Calculated properties

Within PBEsol, titanium orthosilicate (C2, No. 5) (+0.5% isotropic strain within the (001) plane) is found to have an energy relative to the unstrained cell of 0.393 meV/atom and a mean in-plane stress, positive in tension of 0.787 GPa.